Simulation summary

Calculations on trigonal Cu2InScO4 (P-3m1, #164) with PBE yield a lowest zone-centre optic mode frequency (negative when imaginary) of 45.03 1/cm. Calculations on hexagonal RuIrGe (P63/mmc, #194) with PET-MAD-S 1.6 (machine-learned potential) yield a lowest zone-centre optic mode frequency (negative when imaginary) of -32.14 1/cm. With SevenNet-0 (machine-learned potential), we obtain for monoclinic ordered TaGe0.5Si1.5 (C2, #5) a lowest zone-centre optic mode frequency (negative when imaginary) of 86.29 1/cm. Calculations on MgHgZnTe3 (P3m1) (-4.5% biaxial strain in the (0001) plane) with PBE yield a lowest zone-centre optic mode frequency (negative when imaginary) of 21.50 1/cm. With r2SCAN, we obtain for delafossite silver indium oxide a lowest zone-centre optic mode frequency (negative when imaginary) of 81.72 1/cm. With EAM (force field), we obtain for Fe2Co2Pd3 (I4mm) a lowest zone-centre optic mode frequency (negative when imaginary) of 78.45 1/cm. Calculations on Sn13Si3 (P3m1) with GFN1-xTB (tight binding) yield a lowest zone-centre optic mode frequency (negative when imaginary) of 15.88 1/cm. With PET-OMAD-S (machine-learned potential), we obtain for rhombohedral Ga7As6Sb (R3m, #160) a lowest zone-centre optic mode frequency (negative when imaginary) of 30.69 1/cm.